When a Sb atom occupying a Se lattice site in Ga3AlSeTe5 (space group No. 8) (1 out of 5) is calculated with GGA-PBEsol, the net μ_spin per cell is 1 μ_B and the largest atomic spin magnetic moment is 0.288 μ_B.
We ran HISS on a Sn atom occupying a Sb lattice site in Gd3Cu3Sb4 (space group No. 220) (1 out of 16) and found that its net μ_spin per cell is 85 μ_B and its largest atomic spin magnetic moment is 7.095 μ_B.
We ran r2SCAN+rVV10 on a Br atom occupying a Te lattice site in Mo2Se3Te (space group No. 187) (1 out of 6) (remark: doubtful) and found that its net μ_spin per cell is 0.250 μ_B and its largest atomic spin magnetic moment is 0.055 μ_B.
When a neutral missing Ti atom in cubic Rb2TiF6 (36 atoms per supercell) is calculated with GGA-PBEsol, the net μ_spin per cell is 2 μ_B and the largest atomic spin magnetic moment is 0.589 μ_B.
We ran rVV10 on neutral antisite S on the In sublattice (site 8 of 8) in In8Te3Se3S2 (space group No. 6) (32 atoms per supercell) and found that its net μ_spin per cell is 0.925 μ_B and its largest atomic spin magnetic moment is 0.299 μ_B.
When a neutral missing N atom in Ca2NCl (space group No. 194) (32 atoms per supercell) is calculated with HSE06 hybrid DFT (remark: doubtful), the net μ_spin per cell is 0.500 μ_B and the largest atomic spin magnetic moment is 0.022 μ_B.
When an Ag atom occupying a Cd lattice site in Cd2SnO4 (space group No. 55) (1 out of 8) is calculated with WC, the net μ_spin per cell is 1 μ_B and the largest atomic spin magnetic moment is 0.373 μ_B.
When a Sn atom occupying a Ru lattice site in B20 RuGe (space group No. 198) (1 out of 16) is calculated with GGA-PBEsol (remark: doubtful), the net μ_spin per cell is 0.498 μ_B and the largest atomic spin magnetic moment is 0.060 μ_B.
We ran r2SCAN meta-GGA on a neutral Ti vacancy in Cr2TiHf2N5 (space group R-3m) (40-atom cell) (remark: doubtful) and found that its net μ_spin per cell is 21.32 μ_B.
We ran r2SCAN+rVV10 on a Mg atom occupying a Sc lattice site in Ra2ScSbO6 (space group No. 225) (1 out of 4) (remark: doubtful) and found that its net μ_spin per cell is 0.330 μ_B and its largest atomic spin magnetic moment is 0.031 μ_B.
We ran BEEF-vdW on a Se atom occupying a Cu lattice site in tetragonal spinel GeCu2O4 (1 out of 8) (remark: not the ground state; doubtful: the moment doesn't fit the electron count, so bands are partly filled on this k-mesh) and found that its net μ_spin per cell is 6.848 μ_B and its largest atomic spin magnetic moment is 0.587 μ_B.
When a S atom occupying a Sb lattice site (site 1 of 2) in In5AlP4Sb2 (space group No. 156) (1 out of 6) is calculated with r2SCAN meta-GGA, the net μ_spin per cell is 1 μ_B and the largest atomic spin magnetic moment is 0.195 μ_B.
When Bi substituting for Si in orthorhombic Ba2SiO4 (space group Pnma) (1 in 4) is calculated with optB88-vdW, the net μ_spin per cell is 0.999 μ_B and the largest atomic spin magnetic moment is 0.264 μ_B.
We ran B1WC on a Si atom occupying a Sb lattice site in SrCaSb (space group No. 139) (1 out of 10) and found that its net μ_spin per cell is 1 μ_B and its largest atomic spin magnetic moment is 0.018 μ_B.
We ran DFT-LDA on a P atom occupying a Se lattice site in CdInAlSe4 (space group No. 82) (1 out of 20) and found that its net μ_spin per cell is 1 μ_B and its largest atomic spin magnetic moment is 0.648 μ_B.
We ran HLE16 on a Zn atom occupying a Cu lattice site in CuAlSe2 (space group No. 84) (1 out of 8) and found that its net μ_spin per cell is 0.997 μ_B and its largest atomic spin magnetic moment is 0.350 μ_B.
We ran LAK on a Nb atom occupying a Si lattice site in cubic perovskite SrSiO3 (with 25% niobium) and found that its net μ_spin per cell is 1 μ_B and its largest atomic spin magnetic moment is 0.794 μ_B.
We ran GGA-PBEsol on a neutral N interstitial in CrTi2NbN4 (space group R3m) (32-atom cell) (remark: doubtful) and found that its net μ_spin per cell is 7.109 μ_B.
We ran r2SCAN+rVV10 on Fe substituting for Si in chalcopyrite CdSiAs2 (space group I-42d) (10% Fe) and found that its net μ_spin per cell is 4 μ_B and its largest atomic spin magnetic moment is 3.332 μ_B.
When a Ru atom occupying a Zn lattice site in zinc-blende ZnO (1 out of 16) is calculated with r2SCAN meta-GGA (remark: doubtful: the moment doesn't fit the electron count, so bands are partly filled on this k-mesh), the net μ_spin per cell is 4.406 μ_B and the largest atomic spin magnetic moment is 2.866 μ_B.
When a Ti atom occupying a vanadium lattice site in SrAgVO4 (space group No. 11) (1 out of 4) is calculated with AM05, the net μ_spin per cell is 0.995 μ_B and the largest atomic spin magnetic moment is 0.227 μ_B.
When a Pb atom occupying an In lattice site (site 1 of 2) in In4Al3N7 (space group No. 119) (with 25% lead) is calculated with optB88-vdW (remark: doubtful), the net μ_spin per cell is 0.056 μ_B and the largest atomic spin magnetic moment is 0.016 μ_B.
We ran GAM on a N atom occupying an O lattice site (4-fold site) in NaMnGe2O6 (space group No. 15) (with 8.33% nitrogen) and found that its net μ_spin per cell is 7 μ_B and its largest atomic spin magnetic moment is 3.804 μ_B.
We ran r2SCAN+D3(BJ) on an Ir atom occupying a Nb lattice site in La3NbO7 (space group No. 63) (1 out of 4) and found that its net μ_spin per cell is 2 μ_B and its largest atomic spin magnetic moment is 0.995 μ_B.